Formula  Symmetry  Theory  Remark  net spin moment [Bohr magnetons per atom]
Pd2HgZn  No. 123  r2SCAN meta-GGA  -  0.0
Pd2Hg  Pnma  r2SCAN+rVV10  -  0.0
Si3H2S  C2/m  HSE06+D3  -  0.0
UW4C4  P4/m  r2SCAN meta-GGA  the magnetic order is undecided  0.0
CsWO3(OH)  No. 4  r2SCAN meta-GGA  -  0.0
LiGaGe2N4  No. 82  r2SCAN+rVV10  -  0.0
InAlSiO4  No. 173  r2SCANh  -  0.0
cubic sodium antimonide  No. 225  r2SCAN meta-GGA  -  0.0
Li2HgAl  No. 216  GGA-PBEsol  -  0.0
RbSO3Br  No. 164  r2SCAN meta-GGA  -  0.0
Mo2CH  No. 194  r2SCAN meta-GGA  -  0.0
Ge3Te2I2  R-3m  r2SCAN+rVV10  -  0.0
CaTe3  No. 11  optB86b-vdW  -  0.0
LiZr3N4  I4/mmm  r2SCAN meta-GGA  -  0.0
LiBeB  No. 62  r2SCAN meta-GGA  -  0.0
Cs2CaSiO4  No. 31  r2SCAN meta-GGA  -  0.0
KTaSiO5  No. 8  r2SCAN meta-GGA  -  0.0
YGaO  No. 63  r2SCAN+rVV10  -  0.0
Zr3NiN  No. 63  r2SCAN+rVV10  -  0.0
pyrite-type CdS2  -  HSE06 hybrid DFT  -  0.0
potassium tetrachlorogallate  No. 52  r2SCAN meta-GGA  -  0.0
HoPdHS  No. 129  r2SCAN meta-GGA  4f moments left out  0.0
YPd5Be2  No. 139  r2SCAN meta-GGA  -  0.0
YGe2OBr3  No. 164  r2SCAN meta-GGA  -  0.0